crystal, space group, case, functional, remark, result
Y3TaO7, Cmmm, on the lattice of La3TaO7, DFT (PBE), -, nearest-neighbor distance averaged over all atoms 2.178 angstrom; mean first-shell distance ⟨R⟩ for the Y site 2.498 angstrom
CsScF4, I-4m2, -, DFT (PBEsol), doubtful, nearest-neighbor distance averaged over all atoms 2.096 angstrom; unit cell dimension a 8.108 angstrom; cell length c 3.700 angstrom; mean distance d_avg of the 4 nearest atoms from the Sc site 1.914 angstrom
Fe2CoPd, P4/mmm, "+1.6% uniaxial strain along [100], other dimensions held", DFT (PBE), -, nearest-neighbor distance averaged over all atoms 2.527 angstrom; min. Fe–1NN distance 2.468 angstrom; distance from Fe to its farthest first-shell neighbor 3.011 angstrom
Ni3O4, Fd-3m, +1.2% shear strain between [001] and [110], DFT (PBEsol), -, nearest-neighbor distance averaged over all atoms 1.890 angstrom; min. O–1NN distance 1.875 angstrom; distance from O to its farthest first-shell neighbor 1.929 angstrom